Simulation summary

Ba3Ge2Si2Te in I-42m; r²SCAN+rVV10, harmonic; lowest zone-center optical phonon frequency from r2SCAN (imaginary modes shown as negative) 22 cm-1; r2SCAN wavenumber of the highest optical mode at Γ excluding the non-analytical term 480 cm-1; min. cell-doubling phonon freq. (r2SCAN, imaginary as negative) 24 cm-1; largest imaginary phonon frequency (r2SCAN, given as negative, 0 if none) 0 cm-1; highest r2SCAN phonon frequency 480 cm-1; r²SCAN mean phonon frequency 133 cm-1
Mg4CuZn4AlSi10P20 in I-4, B on Si's site; the study of a defect (r²SCAN, against HSE06's band edges); ΔH_f of the defect at E_F = E_VBM + E_g/2 in its most favorable growth limit 1.27 eV
GeIrK in P4/nmm; r²SCAN+rVV10; magnetization M 0.00 Bohr magnetons per atom
Cl3Tl in Pnnm; r²SCAN+rVV10; compression modulus 27 GPa
O4Rb4Ti in C2/c; HSE06 hybrid DFT; formation energy -2.06 eV atom⁻¹
NaNbO3 in R3c; DFT (PBEsol); formation energy -2.56 eV atom⁻¹ [measured: NaNbO3 (Pbcm): formation enthalpy -1315.9 kJ/mol (298 K)]
GaO4Zn3 in I-42m, helium interstitial; r2SCAN meta-GGA; difference in total cell magnetic moment (with minus without one interstitial He atom) 0.00 μ_B
AlGaMgN4Sn in I-4, hydrogen interstitial; r2SCAN meta-GGA; relaxation volume of one H interstitial 7.4 Å^3; difference in total cell magnetic moment (with minus without one interstitial H atom) 0.96 μ_B
Ti47CuGe48 in Pm; r2SCAN meta-GGA; atomic volume 15.9 Å³ per atom
Co14CsFe6Ga10 in P-4m2; r2SCAN meta-GGA; weighted surface energy of the Wulff shape 0.54 J m-2; percentage of total facet area from the dominant form in the equilibrium morphology 79 %; Wulff shape flatness 6.78; elongation of the equilibrium morphology 1; Wulff crystal sphericity 0.53; formation energy of a 5 nm nanoparticle -0.087 eV atom⁻¹
BaBi2Ca5O6SiSr in Cm; r2SCAN meta-GGA; atomic volume 20.2 Å³ per atom
O7PbV2 in R-3c; r²SCAN+U; shear modulus G 21 GPa; Young's modulus of elasticity 50 GPa
BaAc2GeSe2 in P63/mmc; r²SCAN+rVV10; atomic volume 34.6 Å³ per atom
Mg3Pt17Ga4 in Pmmm; r2SCAN meta-GGA; magnetization M 0.00 Bohr magnetons per atom
As2O9Zr2 in Cmcm; DD-r²SCANH with spin-orbit coupling; DD-r²SCANH E_g(min. direct) − E_g(fundamental) 0.07 eV
AlCd2O6Ta in R-3; r2SCAN meta-GGA; atomic volume 11.0 Å³ per atom
LaN2Sc in P63/mmc; r2SCAN meta-GGA; theoretical direct band gap 1.27 eV
Bi2O5Sr2 in Pnma; HSE06 hybrid DFT; formation energy -1.95 eV atom⁻¹
Al6Ba3F2In8O35Si6 in C2, aluminum on the silicon site; r²SCAN, against HSE06's band edges; donor level below the CBM 3.31 eV; energy of the defect's acceptor level (E_VBM = 0) 0.88 eV; depth of the deepest CTL from the closest band edge 0.88 eV
Cr8Se13 in C2/m; r2SCAN meta-GGA; shear modulus G 28 GPa; Young's modulus of elasticity 69 GPa
B2O6Te in P-1, scheme: MBD, parts: layers; HSE06+MBD (on r²SCAN+D4's structures); exfoliation energy from HSE06 with many-body dispersion 17.1 meV/Å²
CrFO in Pmmn; r²SCAN+U+rVV10; formation energy -2.64 eV atom⁻¹
Be2GdHg16LiSe20 in P-4; r²SCAN+rVV10; formation energy -0.42 eV atom⁻¹
CaCd2MgS4 in Pc; r²SCAN+rVV10; compression modulus 56 GPa